Calculated properties

N on O's site near the interface of amorphous HfO2 on amorphous InGa3Zn2O8, 1.1 Å into the amorphous HfO2 from interface 1, at a site bonded to 3 Hf by DFT-HSE06 (remark: one site in one model; includes a wider rearrangement of the stack; not converged with the cell's size; this method missed its lab check) → thermodynamic charge-state transition energy (+5/+4) measured from the valence band top of amorphous InGa$_{3}$Zn$_{2}$O$_{8}$ 2.11 eV, energy from the +5/+4 transition level up to the amorphous InGa$_{3}$Zn$_{2}$O$_{8}$ CBM 0.75 eV, thermodynamic charge-state transition energy (+5/+4) measured from the valence band top of amorphous HfO$_{2}$ 1.56 eV, energy from the +5/+4 transition level up to the amorphous HfO$_{2}$ CBM 4.00 eV, thermodynamic charge-state transition energy (+4/-1) measured from the valence band top of amorphous InGa$_{3}$Zn$_{2}$O$_{8}$ 2.51 eV, energy from the +4/-1 transition level up to the amorphous InGa$_{3}$Zn$_{2}$O$_{8}$ CBM 0.35 eV
zinc substituting for aluminum near the interface of amorphous Al$_{2}$O$_{3}$ on amorphous InGa$_{3}$Zn$_{2}$O$_{8}$, z = 0.7 Å into a-Al$_{2}$O$_{3}$ (z = 0 at interface 1), bonding neighbors: 6 O by HISS (remark: one site in one model; the glass itself may hold the carrier; involves a charge at which the stack's own anions bond to each other; not converged with the cell's size; the same calculation in HSE06 missed its lab check) → thermodynamic charge-state transition energy (+1/0) measured from the valence band top of amorphous InGa$_{3}$Zn$_{2}$O$_{8}$ 0.98 eV